First-principles data

1. reaction Mo(PhEt)2* → Mo(cyclo[C(CHCH3)CHCHCHCHCH])(PhEt)* + H* on Mo(110) precovered with 0.6 PhEt per nm², 1.75 nm² cell, PhEt: ethylbenzene: harmonic transition-state theory on r2SCAN+rVV10//rev-vdW-DF2 (remark: the same calculation in rev-vdW-DF2 missed its lab check on clean surfaces' barriers; any barrier to entering the layer is left out; may be too fast, as any rise to the separated fragments isn't counted) common logarithm of the reaction probability per surface collision from the gas phase at 300 °C, layer blocking not included 0.0
2. reaction Ru(tmm)(CO)3* → Ru(CH2C(CH)CH2)(CO)3* + H* on Ru(0001) precovered with 3.8 NH per nm², 1.59 nm² cell, tmm: trimethylenemethane: harmonic transition-state theory on RPBE//rev-vdW-DF2 (remark: may be too fast, as any rise to the separated fragments isn't counted) common logarithm of the reaction probability per surface collision from the gas phase at 300 °C, layer blocking not included -5.8